DFT results

1. ScPtSn (F-43m): r2SCAN electronic density of states near the Fermi level (within about 0.2 eV) 0.833 states/eV per atom, ⟨vF⟩ 3.859 10⁵ m/s
2. Ca2Mg3Ir (10-10) surface (P6_3/mmc), 15.3 Å film: mBEEF electronic density of states near the Fermi level (within about 0.2 eV) 0.609 states/eV per atom